DFT results

Na₃CaB₅O₁₀ (P-1) / r²SCAN shifted to the HSE06 gap / static refractive index n(0): 1.54 / high-frequency dielectric constant ε∞: 2.37 / real part of the complex refractive index at 589 nm: 1.55 / Δn(λ → ∞): 0.048 / birefringence at 589 nm: 0.049 / Abbe number Vd: 70
RbCdP (P-6m2) / r²SCAN+rVV10 shifted to the HSE06 gap / static refractive index n(0): 2.79 / high-frequency dielectric constant ε∞: 7.80 / real part of the complex refractive index at 589 nm: 2.87 / Δn(λ → ∞): 0.881 / birefringence at 589 nm: 0.770 / direct absorption onset at α = 1 μm⁻¹: 1.02 eV
V₃SI₃Br₄ (Cm) / r²SCAN+U+rVV10 shifted to the HSE06 gap / static refractive index n(0): 2.51 / high-frequency dielectric constant ε∞: 6.31 / real part of the complex refractive index at 589 nm: 2.31 / Δn(λ → ∞): 0.353 / birefringence at 589 nm: 0.259 / direct absorption onset at α = 1 μm⁻¹: 1.49 eV
orthorhombic Pb₂MgWO₆ / r²SCAN shifted to the HSE06 gap / static refractive index n(0): 2.36 / high-frequency dielectric constant ε∞: 5.56 / real part of the complex refractive index at 589 nm: 2.45 / Δn(λ → ∞): 0.038 / birefringence at 589 nm: 0.044 / Abbe number Vd: 19
Ba₃TiMoO₈ (R3m) / r²SCAN shifted to the HSE06 gap / static refractive index n(0): 1.94 / high-frequency dielectric constant ε∞: 3.78 / real part of the complex refractive index at 589 nm: 1.98 / Δn(λ → ∞): 0.023 / birefringence at 589 nm: 0.025 / Abbe number Vd: 34
BaBiBS₄ (C2/m) / r²SCAN shifted to the HSE06 gap / static refractive index n(0): 2.46 / high-frequency dielectric constant ε∞: 6.07 / real part of the complex refractive index at 589 nm: 2.66 / Δn(λ → ∞): 0.401 / birefringence at 589 nm: 0.573 / Abbe number Vd: 8.9
K₂Pb₂US₆ (C2/m) / r²SCAN+rVV10 shifted to the HSE06 gap / static refractive index n(0): 2.45 / high-frequency dielectric constant ε∞: 6.02 / real part of the complex refractive index at 589 nm: 2.72 / Δn(λ → ∞): 0.349 / birefringence at 589 nm: 0.555 / direct absorption onset at α = 1 μm⁻¹: 2.55 eV
C10H18Cl3EuN2O5 (P-1) / r²SCAN+rVV10 shifted to the HSE06 gap / static refractive index n(0): 1.71 / high-frequency dielectric constant ε∞: 2.92 / real part of the complex refractive index at 589 nm: 1.80 / Δn(λ → ∞): 0.221 / birefringence at 589 nm: 0.205 / direct absorption onset at α = 1 μm⁻¹: 2.06 eV